Calculated properties

Crystal  Symmetry  Case  Theory  Remark  Formation energy [eV]
Hf6PtTe2  P31m  neutral Hf-on-Te antisite, 27-atom cell, from the pure elements  OFR2  doubtful: it includes the strain energy of another functional's geometry  2.23
Ta-Nb-Cu-Al compound TaNbCu2Al2  Amm2  neutral vacancy on the Cu sublattice (V_Cu) (site 3 of 3), 36-atom cell, from the pure elements  r2SCAN meta-GGA  -  1.95
tantalum niobium tungsten phosphide (Ta4NbWP6)  Imm2  neutral vacancy on the P sublattice (V_P) (next to 1 Nb and 5 Ta), 36-atom cell, from the pure elements  PET-OMat-S (machine-learned potential)  -  4.20
Ti-Ag-Al compound Ti2AgAl3  R-3m  neutral vacancy on the Ag sublattice (V_Ag), 24-atom cell, from the pure elements  SevenNet-0 (machine-learned potential)  -  0.70
Hf2TiN2O3  Amm2  neutral vacancy on the O sublattice (V_O) (site 1 of 4), 48-atom cell, from the pure elements  r2SCAN meta-GGA  doubtful: it includes the strain energy of another functional's geometry  6.80
Sr-Cu-Ga-Sn compound Sr2Cu4Ga3Sn  P-4m2  neutral vacancy on the Cu sublattice (V_Cu) (site 1 of 3), 30-atom cell, from the pure elements  GGA-PBEsol  -  0.64
cesium potassium oxide (CsKO)  C2/m  neutral vacancy on the K sublattice (V_K), 36-atom cell, from the pure elements  HSE06 hybrid DFT  doubtful: it includes the strain energy of another functional's geometry  2.39
strontium platinum aluminum silicide (Sr2Pt4AlSi3)  P-4m2  neutral Al on the Sr site (Al_Sr), 30-atom cell, from the pure elements  r2SCAN meta-GGA  -  3.15